Calculated properties

- tetragonal Ga2SSi [#122], V_Si: r²SCAN with HSE06 band edges (remark: further charges may be stable) zero phonon line (hole capture at charge -1) 1.11 eV
- cubic titanium diphosphate [#205], p-type conduction: r²SCAN + spin-orbit coupling (remark: The holes are so heavy that they may hop rather than move in bands, which the calculation assumes) highest power factor over relaxation time (300 K) 11 ×10¹⁰ W/(m K² s), highest power factor over relaxation time (600 K) 11 ×10¹⁰ W/(m K² s), highest power factor over relaxation time (900 K) 11 ×10¹⁰ W/(m K² s)
- ZrSi on Ga2AsSb(110): r²SCAN with HSE06 band edges (remark: this method failed a lab check: a barrier's change between two contacts on one III–V crystal; this method failed a lab check: a barrier's change between two nitrides or other such compounds on Si or Ge) electron barrier 0.06 eV, hole barrier 0.36 eV
- cubic AlCuFeTi [#216]: r²SCAN + spin-orbit coupling magnetic anisotropy constant -0.090 MJ/m³, magnetic anisotropy energy -0.029 meV per magnetic atom
- monoclinic AgHgKSe2 [#12]: r²SCAN+rVV10 field gradient Vzz (Hg) 47.4 ×10²¹ V/m², field gradient's asymmetry (Hg) 0.35, quadrupole coupling size (Hg) 443 MHz, highest NQR line (Hg) 226 MHz
- monoclinic Li2S4ScTi [#10]: r²SCAN mean Bader charge (Li) 0.91 e, mean Bader charge (Sc) 1.85 e, mean Bader charge (Ti) 1.74 e, mean Bader charge (S) -1.35 e
- rhombohedral graphite (C) [R-3m], at 600 K: r²SCAN+rVV10 median speed (heat carriers along the best direction) 10 km/s, median lifetime (heat carriers along the best direction) 3.4 ps
- rhombohedral perovskite lanthanum aluminium oxide, H_i-H_i pair: HSE06 binding energy (positive if they attract) (Fermi level at the conduction band's bottom) -0.29 eV